First-principles data

When La2InAl5 [Amm2] is calculated with r²SCAN, the electric field gradient V_zz at In is -0.54 ×10²¹ V/m², the asymmetry parameter of the electric field gradient at In is 0.87, the In quadrupolar coupling magnitude is 10.1 MHz and the highest In NQR frequency is 1.58 MHz. When Mg6Ag2Al [Immm] is calculated with r²SCAN, the width of the photon-energy range with hyperbolic dispersion is 0.00 eV and the interband ε_2 averaged over 800–2500 nm is 76. We ran r²SCAN on Ir2In3 [P-3m1] and found that its Bader partial charge averaged over Ir sites is -1.09 e and its Bader partial charge averaged over In sites is 0.73 e. When BaPdBi3 [Pmn21] is calculated with r2SCAN+rVV10, the E_form is -0.55 eV atom⁻¹. When Fr2CaZn3F12 [R-3m] is calculated with r²SCAN, the abs(m_spin) on Zn (SOC) is 0.23 Bohr magnetons and the total spin mag. moment incl. SO coupling is 1.99 μB per formula unit. We ran r²SCAN on Mg2IrSn [P63/mmc] and found that its modulus of rigidity (G) is 49.0 GPa, its tensile modulus is 127 GPa, its Poisson's ratio (μ) is 0.30, its ρ is 7.79 g/cm^3, its incompressibility K is 98.8 GPa and its universal anisotropy factor A_U is 0.35. When Zr5Zn4Si4 [I4/m] is calculated with r²SCAN, the modulus of rigidity (G) is 75.0 GPa, the tensile modulus is 188 GPa, the Poisson's ratio (μ) is 0.26, the ρ is 6.25 g/cm^3, the incompressibility K is 128 GPa and the universal anisotropy factor A_U is 0.19. When RbMgP [P4/nmm] is calculated with r2SCAN+rVV10, the electron band mass is 0.33 m_0. We ran HSE06 on LiCoPtS4 [Imma] and found that its theoretical minimum direct band gap is 2.14 eV, its theoretical band-gap energy (incl. SOC) is 1.63 eV and its theoretical lowest direct energy gap with spin–orbit effects is 2.16 eV. We ran r²SCAN on ZrZnGe [P4/nmm] and found that its unscreened free-carrier plasma energy ħω_p is 3.24 eV, its minimum unscreened plasma energy over polarizations is 2.95 eV, its energy of the lowest plasmon mode is 16.87 eV, its absorptance averaged over the solar spectrum in the opaque limit is 47 %, its daylight transmission at 10 nm thickness is 21 % and its width of the photon-energy range with hyperbolic dispersion is 0.00 eV. When Ti5ZnSb3 [P63/mcm] is calculated with r²SCAN, the unscreened free-carrier plasma energy ħω_p is 2.32 eV, the minimum unscreened plasma energy over polarizations is 2.26 eV, the energy of the lowest plasmon mode is 17.65 eV, the absorptance averaged over the solar spectrum in the opaque limit is 46 %, the daylight transmission at 10 nm thickness is 31 % and the width of the photon-energy range with hyperbolic dispersion is 0.00 eV. We ran r²SCAN on NdFeSi2 [Cmcm] (remark: 4f moments left out) and found that its normalized volume derivative of the magnetic moment, (V/M)(dM/dV) is 1.46 and its incompressibility K is 104 GPa. We ran r²SCAN on Na2MgPuS4 [P2/m] and found that its ⟨V_Bader⟩(Na) is 9.2 Å³, its ⟨V_Bader⟩(Mg) is 6.0 Å³, its ⟨V_Bader⟩(Pu) is 18.5 Å³ and its ⟨V_Bader⟩(S) is 32.3 Å³. We ran r²SCAN on Dy2InGe2 [P4/mbm] and found that its B_0 is 76 GPa. When Tl3Bi3NpS8 [R-3m] is calculated with r2SCAN+rVV10, the electric field gradient V_zz at Tl is -7.43 ×10²¹ V/m², the asymmetry parameter of the electric field gradient at Tl is 0.21, the electric field gradient V_zz at Bi is 6.06 ×10²¹ V/m², the asymmetry parameter of the electric field gradient at Bi is 0.82, the Bi quadrupolar coupling magnitude is 61.9 MHz and the highest Bi NQR frequency is 9.73 MHz. When Ba2Mg6ZnGa [R-3m] is calculated with r²SCAN, the ħω_p is 2.37 eV, the Fermi velocity v_F (rms) is 4.15 ×10⁵ m/s, the ρ_0λ product is 38.9 ×10⁻¹⁶ Ω m², the minimum plasma energy ħω_p is 2.05 eV, the maximum plasma frequency is 2.51 eV and the ρλ product along the best axis is 33.8 ×10⁻¹⁶ Ω m².